First-principles data

HSE06-D3(BJ)//r2SCAN+rVV10 run on amorphous SiO2 with 4.1 OH/nm², reaction [C2H3O2]* + Zr(NMe2)4 → NMe2* + [C2H3O2]Zr(NMe2)3 (Zr(NMe2)4 = tetrakis(dimethylamido)zirconium) at a full inhibitor layer of acetic acid (bound by AcOH + OH* → C2H3O2* + H2O; 3.4 per nm²), less one molecule per cell,, 1.45 nm² periodic slab model (remark: not checked against measurements; one patch of a glass that a learned potential made; the slab has a lower form) finished: ΔEr for forming the adsorbed products from the non-interacting reactants = -0.83 eV, reaction energy to the fully separated products, referenced to the separated reactants = -0.65 eV
rev-vdW-DF2//r2SCAN+rVV10 run on Mo(110) with 0.9×10¹⁴ cm⁻² O adsorbed on the terrace, etch step *MoO + *O → MoO2(g) (the Mo is an adatom, and takes O from the terrace), in-plane supercell area: 1.12 nm2 (remark: not checked against measurements; its electronic state is in doubt) finished: reaction energy to the adsorbed product in its lowest form found = -0.05 eV
rev-vdW-DF2//r2SCAN+rVV10 run on clean (0001) surface of ruthenium, reaction Hf(NO3)4 → HfN4O12* (with its ring open) at a full inhibitor layer of butanethiol (bound by BuSH → C4H9S* + ½ H2; 5.7 per nm²), 1.57 nm² periodic slab model (remark: not checked against measurements; a product has no bond to the surface, and might desorb; the inhibitors move aside, over an unknown barrier) finished: ΔEr for forming the adsorbed products from the non-interacting reactants = -0.65 eV
r2SCAN+rVV10//rev-vdW-DF2 run on cleavage of hydrogen from surface-bound CH3CHCH2, with CH3CHCH and H both staying adsorbed, on tetragonal MoSi2(112) terminated by silicon (remark: not checked against measurements) finished: ΔE of reaction with adsorbates at infinite separation = 0.07 eV
rev-vdW-DF2 run on reaction CN* → C* + N* on N/Ti-terminated TiN(100) (remark: not checked against measurements) finished: ΔE of reaction with adsorbates at infinite separation = 2.72 eV
rev-vdW-DF2//r2SCAN+rVV10 run on otherwise bare Si(001)-(2×1) strained +3.0% in plane, reaction BH2* → BH* + H* (decomposition of an adsorbed fragment; the group's H moves to a surface Si atom that is three or more bonds from its site, and its B atom bonds to a surface Si atom that is two bonds from its site) at the two atoms of one dimer (Si-BH2 and Si-H), 2.51 nm² simulation cell (remark: not checked against measurements; a bare dimer is flat rather than buckled in some state; its electronic state is in doubt; on this stretched face a flat dimer may be lower; the surface rearranged as it relaxed) finished: energy of reaction = -0.29 eV
RPBE//rev-vdW-DF2 run on C–H bond cleavage in adsorbed cyclopentadienyl to give cyclo[CCHCHCHCH]* + H* on Al/Ni-terminated NiAl(110) (remark: not checked against measurements) finished: ΔE of reaction with adsorbates at infinite separation = 0.35 eV
r2SCAN+rVV10//rev-vdW-DF2 run on cleavage of iodine from surface-bound SiCl2I, with SiCl2 and I both staying adsorbed, on tetragonal WSi2(112) terminated by silicon (remark: not checked against measurements) finished: ΔE of reaction with adsorbates at infinite separation = -0.56 eV
r2SCAN+rVV10//rev-vdW-DF2 run on RuCl2(CO)* dissociation to RuCl(CO)* + Cl* over the Ru/Si-terminated CsCl-type RuSi(110) slab (remark: this method puts whole depositions too far uphill) finished: ΔE of reaction with adsorbates at infinite separation = 0.16 eV
r2SCAN+rVV10//rev-vdW-DF2 run on *Ir(CH2CHCH2) + *O → *Ir(CH2CCH2) + *OH on Ir(211) (remark: this method puts whole depositions too far uphill) finished: ΔE of reaction with adsorbates at infinite separation = 0.06 eV
r2SCAN+rVV10//rev-vdW-DF2 run on the reaction CH3CH(CH3)NCH2* → CH3CH(CH3)NCH* + H* on Ni/Si-terminated NiSi(111) (remark: not checked against measurements) finished: ΔE of reaction with adsorbates at infinite separation = 0.03 eV
r2SCAN+rVV10 run on amorphous Si3N4 with 4.3 NH2 and 4.3 NH per nm², reaction C6H5S* + H* → PhSH at a full inhibitor layer of benzenethiol (bound by PhSH + NH2* → C6H5S* + NH3; 3.4 per nm²), 1.16 nm² cell (remark: this method missed its lab check on layers' densities and losses; its edge-sharing tetrahedra may be unusually reactive; one patch of a glass that a learned potential made; the slab has a lower form) finished: reaction energy with products adsorbed = 2.99 eV, reaction energy to the separated products = 3.82 eV, ΔE_des (gaseous product) = 0.83 eV